Within r²SCAN, MoRh3Zn2 in P4/mmm is found to have a colour CIELAB (L*) of 83, a colour CIELAB (a*) of -1, a colour CIELAB (b*) of 5 and a colour CIELAB (C*) of 5.
LaAu5Ga2 in Immm was studied in r²SCAN, where its colour CIELAB (L*) equals 83, its colour CIELAB (a*) equals -1, its colour CIELAB (b*) equals 10 and its colour CIELAB (C*) equals 10.
Within r2SCAN+rVV10, Y8SnGe3Te4 in R-3m is found to have a colour CIELAB (L*) of 67, a colour CIELAB (a*) of 1, a colour CIELAB (b*) of 3 and a colour CIELAB (C*) of 3.
Within r²SCAN, La2Sc4Sn3O2 in I4/mmm is found to have a colour CIELAB (L*) of 70, a colour CIELAB (a*) of 0.00, a colour CIELAB (b*) of 4 and a colour CIELAB (C*) of 4.